At the ωB97M-V//PBE0-D3(BJ) level, the gas-phase reaction In(OiPr)3 → In(OH)(OiPr)2 + propene (remark: not checked against measurements) shows a heat of reaction at 298 K (ΔH, negative if exothermic) of 63.5 kJ mol⁻¹, a ΔG_rxn at 298 K and 1 bar of 4 kJ mol⁻¹, a ΔG_rxn at 500 K and 1 bar of -38 kJ mol⁻¹ and a ΔG_rxn at 700 K and 1 bar of -81 kJ mol⁻¹.
At the PBE0-D3(BJ)//ωB97X-D3(BJ) level, the gas-phase reaction Hf(CH3O)3Cp + cyclo[NHSiH2NHSiH2] → Hf(cyclo[NSiH2NHSiH2])(CH3O)3 + CpH (second reactant: a molecular model of a silazane ring of two Si; surface modeled: silicon nitride) (remark: not checked against measurements; a structure keeps a stray imaginary mode) shows a heat of reaction ΔH at 298 K of 48.8 kJ mol⁻¹.
According to CCSD(T)//ωB97X-D3(BJ), the gas-phase abstraction Ga(CH3)3 + CH3 → Ga(CH2)(CH3)2 + CH4 has a heat of reaction ΔH at 298 K of -22.7 kJ mol⁻¹.
According to CCSD(T)//PBE0-D3(BJ), the gas-phase reaction AsH2Me → AsH + CH4 (remark: not checked against measurements) has a heat of reaction at 298 K (ΔH, negative if exothermic) of 112.5 kJ mol⁻¹.
At the PBE0-D3(BJ)//ωB97X-D3(BJ) level, gas-phase SiH2Cl2 oxidative addition at (acac)Rh(COD) forming (acac)RhH(SiHCl2)(COD) (acac: acetylacetonate, cod: 1,5-cyclooctadiene) (remark: the same calculation in ωB97M-V missed its lab check on transition metals' reaction enthalpies) shows a heat of reaction ΔH at 298 K of -23.2 kJ mol⁻¹.
At the CCSD(T)//PBE0-D3(BJ) level, the gas-phase reaction BHCl2 → BHCl + Cl (remark: not checked against measurements) shows a ΔH_rxn at 298 K of 502.8 kJ mol⁻¹.
According to r2SCAN-D4//ωB97X-D3(BJ), the gas-phase reaction Hf(CH3O)3Cp + cyclo[OSiH2OSiH2] → Hf(OSiH2OSiH2(cyclo[CHCHCHCHCH]))(CH3O)3 (second reactant: a molecular model of a siloxane ring of two Si; surface modeled: silica) (remark: not checked against measurements) has a heat of reaction ΔH at 298 K of -80.2 kJ mol⁻¹.
According to PW6B95-D3(BJ)//ωB97X-D3(BJ), the ligand-exchange pathway from BBr3 + Zn(C2H5)2 to BBr2CH2CH3 + Zn(C2H5)Br in the gas phase (remark: not checked against measurements) has a heat of reaction ΔH at 298 K of -139.5 kJ mol⁻¹.
At the CCSD(T)//ωB97X-D3(BJ) level, the addition reaction MoO2Br2 + H2O → MoO(OH)2Br2 in the gas phase (remark: not checked against measurements) shows a heat of reaction ΔH at 298 K of 20.2 kJ mol⁻¹.
At the ωB97M(2)//PBE0-D3(BJ) level, the gas-phase reaction Zr(OEt)4 → ZrH(OEt)3 + MeCHO (remark: not checked against measurements) shows a heat of reaction at 298 K (ΔH, negative if exothermic) of 228.7 kJ mol⁻¹.
At the PW6B95-D3(BJ)//ωB97X-D3(BJ) level, the gas-phase reaction of RhCl(PF3) with NH3 giving the oxidative-addition product RhH(NH2)Cl(PF3) (remark: the same calculation in ωB97M-V missed its lab check on transition metals' reaction enthalpies; a species has a lower, rearranged form) shows a heat of reaction ΔH at 298 K of -26.1 kJ mol⁻¹.
At the r2SCAN-D4//PBE0-D3(BJ) level, the gas-phase reaction BiH2(iPr) → BiH3 + propene (remark: not checked against measurements) shows a heat of reaction at 298 K (ΔH, negative if exothermic) of 91.0 kJ mol⁻¹.
At the CCSD(T)//PBE0-D3(BJ) level, the gas-phase reaction SnI4 + HF → SnFI3 + HI (remark: not checked against measurements) shows a heat of reaction at 298 K (ΔH, negative if exothermic) of 59.1 kJ mol⁻¹.
According to r2SCAN-D4//ωB97X-D3(BJ), the formation of Zn(SiCl2CH3)(CH3) from Zn(CH3)2 and SiCl2 via gas-phase insertion has a heat of reaction ΔH at 298 K of -197.6 kJ mol⁻¹.
According to optB88-vdW//PBE0-D3(BJ), the gas-phase reaction Al(CH3)ClI → AlCl + CH3I (remark: not checked against measurements) has a ΔH_rxn at 298 K of 237.0 kJ mol⁻¹.
At the RPBE//PBE0-D3(BJ) level, the gas-phase reaction Al(CH3CH(CH2)CH3)2I → Al(CH3CH(CH2)CH3)I + CH3CH(CH2)CH3 (remark: not checked against measurements) shows a ΔH_rxn at 298 K of 263.7 kJ mol⁻¹.
At the PW6B95-D3(BJ)//ωB97X-D3(BJ) level, the gas-phase conversion of Al(CH3)3 to Al(SiCl3)(CH3)2 via silylation by SiHCl3 with release of CH4 (remark: not checked against measurements) shows a heat of reaction ΔH at 298 K of -23.2 kJ mol⁻¹.
At the PBE0-D3(BJ)//ωB97X-D3(BJ) level, the gas-phase activation of SiH4 by Ir(Me-amd)(CO) to give the oxidative addition product IrH(Me-amd)(SiH3)(CO) (Me-amd: N,N'-dimethylacetamidinate) (remark: the same calculation in ωB97M-V missed its lab check on transition metals' reaction enthalpies) shows a heat of reaction ΔH at 298 K of -241.4 kJ mol⁻¹.
According to PBE0-D3(BJ)//ωB97X-D3(BJ), the TaBr4 + CH3Br abstraction channel of the gas-phase TaBr5 + CH3 reaction (remark: the same calculation in ωB97M-V missed its lab check on transition metals' reaction enthalpies; strong spin-orbit coupling is left out) has a heat of reaction ΔH at 298 K of -21.4 kJ mol⁻¹.
According to rev-vdW-DF2//PBE0-D3(BJ), the gas-phase reaction AlH2F → AlHF + H (remark: not checked against measurements) has a ΔH_rxn at 298 K of 341.7 kJ mol⁻¹.
According to PBE0-D3(BJ), the gas-phase reaction Si3H8 + NH3 → SiH(SiH3)2(NH2) + H2 has a heat of reaction at 298 K (ΔH, negative if exothermic) of -17.5 kJ mol⁻¹ and an entropy of reaction, ΔS_rxn (T = 298 K, P = 1 bar) of -21 J/(mol K).
According to CCSD(T)//ωB97X-D3(BJ), H + SiH(CH3)3 → H2 + Si(CH3)3 (abstraction, gas phase) has a heat of reaction ΔH at 298 K of -39.4 kJ mol⁻¹.
According to r2SCAN-D4//ωB97X-D3(BJ), the gas-phase ligand exchange Cu(iPr-amd) + Zn(C2H5)2 → Cu(C2H5) + Zn(iPr-amd)(C2H5) (iPr-amd: N,N'-diisopropylacetamidinate) (remark: not checked against measurements) has a heat of reaction ΔH at 298 K of -42.6 kJ mol⁻¹.
At the PW6B95-D3(BJ)//ωB97X-D3(BJ) level, the gas-phase ligand exchange MoH2Cp2 + Zn(C2H5)2 → MoH(C2H5)Cp2 + ZnH(C2H5) (remark: not checked against measurements) shows a heat of reaction ΔH at 298 K of 44.9 kJ mol⁻¹.
According to ωB97M-V//ωB97X-D3(BJ), the gas-phase oxidative addition RhCl3 + NH3 → RhH(NH2)Cl3 (remark: this method missed its lab check on transition metals' reaction enthalpies; a ground state's spin is unsure; a species has a lower, rearranged form) has a heat of reaction ΔH at 298 K of 56.8 kJ mol⁻¹, a Δ_rG(100 °C, 1 bar) of 108.6 kJ mol⁻¹, a Δ_rG(200 °C, 1 bar) of 122.0 kJ mol⁻¹, a Δ_rG(300 °C, 1 bar) of 134.9 kJ mol⁻¹ and a Δ_rG(400 °C, 1 bar) of 147.5 kJ mol⁻¹.
At the RPBE//PBE0-D3(BJ) level, the gas-phase reaction Al(CH3)I2 → AlI2 + CH3 (remark: not checked against measurements) shows a ΔH_rxn at 298 K of 289.0 kJ mol⁻¹.
At the ωB97M(2)//PBE0-D3(BJ) level, the gas-phase reaction IrCp(chd) + NH3 → Ir(NH2)(chd) + CpH (chd: 1,3-cyclohexadiene) (remark: not checked against measurements) shows a heat of reaction at 298 K (ΔH, negative if exothermic) of 213.5 kJ mol⁻¹.
According to CCSD(T)//PBE0-D3(BJ), the gas-phase reaction Sn(OEt)4 + HF → SnF(OEt)3 + EtOH (remark: not checked against measurements) has a heat of reaction at 298 K (ΔH, negative if exothermic) of -20.3 kJ mol⁻¹.
According to r2SCAN-D4//PBE0-D3(BJ), the gas-phase reaction CH3CHCO → CH2CHCO + H (remark: not checked against measurements) has a ΔH_rxn at 298 K of 352.9 kJ mol⁻¹.
At the ωB97M(2)//PBE0-D3(BJ) level, the gas-phase reaction Si2H6 → SiH(SiH3) + H2 shows a heat of reaction at 298 K (ΔH, negative if exothermic) of 236.8 kJ mol⁻¹.
At the ωB97M-V//PBE0-D3(BJ) level, the gas-phase reaction W(NEtMe)5 → W(NHMe)(NEtMe)4 + C2H4 (remark: not checked against measurements) shows a heat of reaction at 298 K (ΔH, negative if exothermic) of 70.9 kJ mol⁻¹, a ΔG_rxn at 298 K and 1 bar of 22 kJ mol⁻¹, a ΔG_rxn at 500 K and 1 bar of -13 kJ mol⁻¹ and a ΔG_rxn at 700 K and 1 bar of -47 kJ mol⁻¹.
At the CCSD(T)//ωB97X-D3(BJ) level, the ligand-exchange pathway from WO2Cl2 + BH3 to WH(O)2Cl + BH2Cl in the gas phase (remark: not checked against measurements) shows a heat of reaction ΔH at 298 K of 29.1 kJ mol⁻¹.